1. As₄Ba₃Cu₂Mg₂ [P-3m1]: r2SCAN calculated min. direct gap 0.867 eV
2. BeHg₃S₄ [P-43m]: r2SCAN calculated min. direct gap 0.915 eV
3. Al₂Ca₃Te₆ [R3], -1% biaxial strain in the (0001) plane: HSE06 calculated min. direct gap 1.655 eV
4. BiLaO₆Ra₂ [C2/m]: r2SCANh+SOC calculated min. direct gap 3.495 eV